Compound & System & Functional & Remark & Effective correlation energy U (negative for negative-U behavior), charge state +1 [eV] \\
\hline
C interstitial near the polar-face interfaces of SiO2 on 4H-SiC, model 3 & C-face (000-1) 4H-SiC/a-SiO2 interface 2, 5.0 Å into the SiO2, 1 O + 1 Si bonds when charged +2, 1 O + 2 Si bonds when charged -2 & HISS & one site in one model; includes a wider rearrangement of the stack; not converged with the cell's size; the same calculation in HSE06 missed its lab check & -0.33 \\